DFT results

r2SCAN on r2SCAN+rVV10 geometries run on uncovered (100) face of copper, O atom (bonded to Mo, and to Cu of the surface) of intact adsorbed MoO2Cl2, at a coverage of 0.99/nm² (remark: at best metastable, as a reacted form is lower) finished: Bader charge of O (ground state) = -0.88 e, Bader charge of O (with the core hole, counting its charge) = -0.64 e, adsorbate's gain of Bader electrons with the core hole (which overstates the charge transfer) = 0.89
r²SCAN run on VSi2 (P6222), O migration by the interstitial mechanism, at the highest saddle for diffusion within the (001) plane, O next to 1 Si and 2 V finished: Bader charge of O = -1.53 e, Bader volume of O = 9.0 Å³
r2SCAN on r2SCAN+rVV10 geometries run on clean m-HfO2(001), surface O atom (bonded to 2 Hf, and to C of the adsorbate; level with the adsorbate-free surface's top heavy atom) beside intact adsorbed hexafluorobutadiene, at a coverage of 0.95/nm² (remark: the surface is metastable, as it has a lower form; at best metastable, as a reacted form is lower; a bond of the surface opens) finished: Bader charge of O (ground state) = -1.30 e, Bader charge of O (with the core hole, counting its charge) = -0.76 e
r2SCAN on r2SCAN+rVV10 geometries run on am-Ta2O5 with a surface OH concentration of 4.7 per nm², surface O atom (bonded to 2 Ta; 1.9 Å below the adsorbate-free surface's top heavy atom) beside the adsorbed product of the step O-H* + O-AlMe(OiPr)* → (O)2Al(OiPr)* + CH4 (earlier: AlMe2(OiPr) monomer binds at O-H and loses Me as CH4), at a coverage of 0.79/nm² (remark: one small patch, and a learned potential made the glass; the surface is metastable, as it has a lower form; the product may have lower forms) finished: Bader charge of O (ground state) = -1.15 e, Bader charge of O (with the core hole, counting its charge) = -0.71 e